Calculated properties

DFT-r2SCAN run on Na₂Sb₂(C₂O₄)F₆ in C2/c finished: m_e* (DOS) = 7.8 mₑ, 300 K effective density of conduction-band states N_C = 5.4e+20 cm^-3, energy difference between the first and second conduction bands = 0.00 eV, hole effective mass = 3.6 mₑ, density of states effective mass of holes = 5.5 mₑ, effective density of states in the valence band at 300 K = 3.2e+20 cm^-3
DFT-r2SCAN run on NaIn₃S₅ in Pbam finished: m_e* (DOS) = 0.22 mₑ, 300 K effective density of conduction-band states N_C = 2.6e+18 cm^-3, energy difference between the first and second conduction bands = 0.41 eV, hole effective mass = 2.4 mₑ, density of states effective mass of holes = 6.2 mₑ, effective density of states in the valence band at 300 K = 3.9e+20 cm^-3
r2SCAN+rVV10 run on Tl₂SrNpSe₄ in P2/m finished: m_e* (DOS) = 3.1 mₑ, 300 K effective density of conduction-band states N_C = 1.4e+20 cm^-3, energy of the next same-spin conduction band above the lowest conduction band = 0.00 eV, hole effective mass = 0.53 mₑ, density of states effective mass of holes = 0.57 mₑ, effective density of states in the valence band at 300 K = 1.1e+19 cm^-3
r2SCAN+rVV10 run on CaPbSn₂S₄ in P2/m finished: m_e* (DOS) = 0.20 mₑ, 300 K effective density of conduction-band states N_C = 2.2e+18 cm^-3, energy difference between the first and second conduction bands = 0.25 eV, hole effective mass = 0.087 mₑ, density of states effective mass of holes = 0.084 mₑ, effective density of states in the valence band at 300 K = 6.1e+17 cm^-3
r2SCAN+rVV10 run on Ba₃La₂UAs₆ in C2/m finished: m_e* (DOS) = 12 mₑ, 300 K effective density of conduction-band states N_C = 1.1e+21 cm^-3, energy difference between the first and second conduction bands = 0.13 eV, hole effective mass = 1.3 mₑ, density of states effective mass of holes = 2.7 mₑ, effective density of states in the valence band at 300 K = 1.1e+20 cm^-3
r2SCAN+rVV10 run on C6H18N4O4 in P21/c finished: m_e* (DOS) = 2.5 mₑ, 300 K effective density of conduction-band states N_C = 9.7e+19 cm^-3, energy difference between the first and second conduction bands = 0.00 eV, hole effective mass = 13 mₑ, density of states effective mass of holes = 11 mₑ, effective density of states in the valence band at 300 K = 9.2e+20 cm^-3
r2SCAN+U run on Rb₃SrNi₂F₉ in P-3m1 finished: m_e* (DOS) = 17 mₑ, 300 K effective density of conduction-band states N_C = 1.8e+21 cm^-3, energy of the next same-spin conduction band above the lowest conduction band = 0.05 eV, energy separation to the next valence band of the same spin = 0.00 eV
r2SCAN+rVV10 run on Cs2AgBr2F2 in Cmce finished: m_e* (DOS) = 13 mₑ, 300 K effective density of conduction-band states N_C = 1.2e+21 cm^-3, energy of the next same-spin conduction band above the lowest conduction band = 0.00 eV, hole effective mass = 7.3 mₑ, density of states effective mass of holes = 7.1 mₑ, effective density of states in the valence band at 300 K = 4.7e+20 cm^-3
DFT-r2SCAN run on Li₄Er₃TmS₈ in R-3m finished: m_e* (DOS) = 1.0 mₑ, 300 K effective density of conduction-band states N_C = 2.7e+19 cm^-3, energy difference between the first and second conduction bands = 0.01 eV, hole effective mass = 0.95 mₑ, density of states effective mass of holes = 2.8 mₑ, effective density of states in the valence band at 300 K = 1.2e+20 cm^-3
DFT-r2SCAN run on marcasite LiO2 in Pnnm finished: m_e* (DOS) = 8.9 mₑ, 300 K effective density of conduction-band states N_C = 6.7e+20 cm^-3, energy of the next same-spin conduction band above the lowest conduction band = 0.00 eV, hole effective mass = 2.5 mₑ, density of states effective mass of holes = 3.0 mₑ, effective density of states in the valence band at 300 K = 1.3e+20 cm^-3
r2SCAN+U run on Cr₂SnTeO₈ in Cmmm finished: m_e* (DOS) = 0.65 mₑ, 300 K effective density of conduction-band states N_C = 1.3e+19 cm^-3, energy of the next same-spin conduction band above the lowest conduction band = 1.41 eV, hole effective mass = 11 mₑ, density of states effective mass of holes = 13 mₑ, effective density of states in the valence band at 300 K = 1.2e+21 cm^-3
r2SCAN+U run on Li7FeO5F in P1 finished: m_e* (DOS) = 8.7 mₑ, 300 K effective density of conduction-band states N_C = 6.5e+20 cm^-3, energy of the next same-spin conduction band above the lowest conduction band = 1.79 eV, energy separation to the opposite-spin conduction band minimum = 0.01 eV, hole effective mass = 7.3 mₑ, density of states effective mass of holes = 5.2 mₑ